Calculated properties

When Co₂Pt₃Ni₂ (I4mm) is calculated with HSE06, the magnetic moment is 1.01 μB per atom. We ran MACE-MPA-0 (machine-learned potential) on Ni₃InSn₂ (P6/mmm) (remark: without LO-TO splitting) and found that its highest zone-center phonon is 228 cm⁻¹. When a nanosheet of Sn₂PtS₆ is calculated with MACE-MPA-0 (machine-learned potential) (remark: without LO-TO splitting), the highest zone-center phonon is 324 cm⁻¹. When PtNiSi₂ (Pm) (-1.6% biaxial strain in the (001) plane) is calculated with LAK, the density of states within about 0.4 eV of the Fermi level is 0.285 states/eV per atom. We ran PBEsol on Sn₄CdS₄Te (I4/m) (on the lattice of Pb4CdS4Te) and found that its density of states within about 0.2 eV of the Fermi level is 0.043 states/eV per atom. When AgScF₄ (P4/mmm) is calculated with PBEsol (remark: without LO-TO splitting), the highest zone-center phonon is 453 cm⁻¹. When HgZnSSe (R3m) is calculated with HSE06, the volume is 24.5 Å³ per atom. When Ta₂WCo₉ (R3m) (+0.5% biaxial strain in the (10-10) plane) is calculated with MACE-MPA-0 (machine-learned potential), the energy relative to the unstrained cell is 0.808 meV/atom and the mean in-plane stress, positive in tension is 2.142 GPa. We ran BLYP on KIn₂TiCl₆ (R3) and found that its magnetic moment is 0.10 μB per atom. We ran r2SCAN on Mg₂ZnS₂Te (P3m1) and found that its density is 4.280 g/cm³, its mean distance to the nearest neighbour is 2.637 Å, its lattice constant a is 3.821 Å, its lattice constant c is 9.383 Å and its mean distance from the Zn site to its 6 nearest neighbours is 2.703 Å. We ran r2SCAN on Ti₆PtIn (Pm3̄) (at 6 GPa) and found that its density of states within about 0.2 eV of the Fermi level is 1.047 states/eV per atom. We ran r2SCAN on Mn₂AlGaGe₂ (Imma) (no spin) and found that its density of states within about 0.4 eV of the Fermi level is 0.799 states/eV per atom. We ran PBEsol on Ta₂Cr₂AlC₃ (P6₃/mmc) (+0.5% biaxial strain in the (0001) plane) and found that its strain normal to the (0001) plane is -0.300 %. We ran BLYP on Sr2Pb2Mg2P2BiSb (Cm) and found that its computed smallest direct gap is 0.590 eV. We ran RPA@r2SCAN on Co₂Sn₃ (P3̄m1) and found that its formation energy is 0.00 eV per atom. When FeCo₂Te₄ (C2/m) is calculated with r2SCAN, the computed band gap is 0.00 eV.